First-principles data

formula	symmetry	case	theory	remark	result
Ga2SiGeTe2	Cm	-	rVV10	-	volume per atom 28.3 A^3/atom
tetragonal Ca-La-Ru compound CaLa2Ru	P4/mmm, tetragonal	-	DFT-LDA	-	mean density of states in a window of roughly ±0.2 eV centred on E_F 1.183 states/eV per atom
triclinic Nb-W compound Nb4W	P-1, triclinic	-	rMS-RPBEl	-	mean density of states in a window of roughly ±0.4 eV centred on E_F 1.115 states/eV per atom
V2GeN	P63/mmc	on the lattice of Ti2GeN	GGA-PBEsol	-	mean density of states in a window of roughly ±0.2 eV centred on E_F 0.985 states/eV per atom
TiMo3S4Te4	P3m1	+1% uniaxial strain along [11-20]	r²SCAN+D3(BJ)	-	mean density of states in a window of roughly ±0.4 eV centred on E_F 0.325 states/eV per atom; energy difference ΔE with respect to the unstrained lattice 0.715 meV atom⁻¹; uniaxial stress (+ tensile, − compressive) 1.179 GPa
monoclinic BiSb3STe5	Pm, monoclinic	-	DFT-LDA	doubtful: the gap is so narrow that the bands may be crossed or inverted	computed minimum vertical band gap 0.108 eV
rhombohedral vanadium tantalum carbide VTaC2	R-3m, rhombohedral	-	GGA-PBEsol	-	volume per atom 9.9 A^3/atom
hexagonal Ti-Nb-Al compound TiNbAl	P63/mmc, hexagonal	-	rev-vdW-DF2	-	bulk modulus B_0 140 GPa
tetragonal Rh-Pt compound RhPt	P4/mmm, tetragonal	-	HSE	-	lowest zone-center optical phonon frequency (negative if imaginary) 170.3 cm-1
tetragonal copper cadmium gallium oxide CuCd2GaO4	I-42m, tetragonal	-	r²SCAN+rVV10	-	volume per atom 13.7 A^3/atom
Cs3HF2	P-3m1	-	DFT-LDA	-	electron effective mass m* 0.48 m_0
orthorhombic InGa3PSb3	Pmm2, orthorhombic	-	GW (G0W0@HSE06)	-	computed energy gap 0.72 eV